Computed values

dried amorphous SiO2, with strained, exposed Si and 1.4 free OH per nm², C atom (bonded to 3 H and Si; one of 3 alike) of intact adsorbed trimethyl(pyrrolidino)silane, coverage 0.69 per nm²; PBEsol ΔSCF on r²SCAN+rVV10 geometries (remark: not checked against measurements; one small patch, and a learned potential made the glass; the surface is metastable, as it has a lower form); core-level C 1s binding-energy shift (relative to C bonded to 3 H and Si in gaseous SiMe3(NC4H8)): 0.82 eV